At the HSE06-D3(BJ)//r2SCAN+rVV10 with a ωB97M-V cluster correction level, the reaction SiHCl3(g) → SiHCl2* + Cl* (dissociative adsorption) at the two atoms of one dimer (bare Si and bare Si) on otherwise H-covered Si(001)-2×1 (2.36 nm² cell) (remark: not checked against measurements) shows a reactant adsorption energy (negative if bound) of -0.50 eV and an energy of the product relative to the separated reactants of -2.54 eV.
According to HSE06-D3(BJ)//r2SCAN+rVV10, the reaction Ge2H6(g) → GeH3* + GeH3* (dissociative adsorption; GeH3 goes to the Si atom and GeH3 to the Ge atom) at two bonded surface atoms (bare Si and bare Ge) on otherwise H-covered Si(110) (1.25 nm² cell) (remark: not checked against measurements) has a reactant adsorption energy (negative if bound) of -0.67 eV and a product energy referenced to the separated reactants, at the energetically preferred site found of -2.50 eV.
At the HSE06-D3(BJ)//r2SCAN+rVV10 level, the reaction NH3(g) → NH2* + H* (dissociative adsorption; NH2 goes to the Ga atom and H to the N atom) at two bonded surface atoms (bare Ga and bare N) on clean (10-10) face of GaN (in-plane supercell area 1.32 nm²) (remark: not checked against measurements) shows a reactant adsorption energy (negative if bound) of -1.64 eV.
According to HSE06-D3(BJ)//r2SCAN+rVV10, the reaction O-BCl2* + H2O → O-BCl(OH)* + HCl (co-reactant's ligand exchange; following O-H* + BCl3 → O-BCl2* + HCl; the grafted B is bonded to one O of the surface) on α-cristobalite SiO2(101) with 4.9 single Si-OH groups per nm² (in-plane supercell area 1.63 nm²) (remark: not checked against measurements) has a reactant adsorption energy (negative if bound) of -0.94 eV, a ΔE_rxn from the separated reactants to the separated products of -0.45 eV, a reaction energy at the most stable site found, from separated reactants to separated products of -0.62 eV, a reaction energy ΔE, separated reactants → adsorbed products (before desorption) of -0.89 eV and an energy needed to release the adsorbed product into the gas phase of 0.44 eV.
According to r2SCAN+rVV10, the reaction N-H* + Ta(NtBu)(NEt2)3 → N-Ta(NtBu)(NEt2)2* + HNEt2 (first ligand exchange) on β-Si3N4(0001) with 6.0 NH2 and 6.0 NH per nm² (1.50 nm² cell) (remark: not checked against measurements) has a reactant adsorption energy (negative if bound) of -1.01 eV, a ΔE_rxn from the separated reactants to the separated products of -0.63 eV, a reaction energy at the most stable site found, from separated reactants to separated products of -0.75 eV and a reaction energy ΔE, separated reactants → adsorbed products (before desorption) of -0.20 eV.
At the rev-vdW-DF2//r2SCAN+rVV10 level, the reaction AsH3(g) → AsH2* + H* (dissociative adsorption) at the two atoms of one dimer (bare Si and bare Si) on clean Si(001)-2x1, one subsurface As just under the site (in-plane supercell area 2.36 nm²) (remark: not checked against measurements) shows a reactant adsorption energy (negative if bound) of -0.83 eV and an energy of the product relative to the separated reactants of -2.11 eV.
According to r2SCAN+rVV10, the reaction GeCl2(g) → GeCl2* (addition to dangling bonds; the Ge atom bridges the two sites) at the two atoms of one dimer (bare Ge and bare Ge) on otherwise H-covered Ge(001)-2×1 (2.56 nm² cell) (remark: not checked against measurements; one of the step's bonds has already formed) has a reactant adsorption energy (negative if bound) of -1.29 eV.